DFT results

* InGa3SbAs3 in Pmm2: r2SCAN meta-GGA (remark: doubtful: two programs disagree under PBEsol) volume 25.6 Å³ per atom
* Sr<sub>6</sub>TiO<sub>8</sub> in Fm-3m, point defect Sc<sub>Sr</sub>, 1-in-12 replacement: MACE-MPA-0 (machine-learned potential) substitution energy -0.90 eV
* Cd<sub>3</sub>Se<sub>2</sub>Te in P31m: r2SCAN0 theoretical widest gap near the Fermi level 2.308 eV, theoretical gap between filled and empty levels 2.308 eV
* Zr<sub>2</sub>ZnN(0 0 1) in Cmcm, film thickness 8.8 Å: DFT (PBEsol) surface energy 1.78 J/m²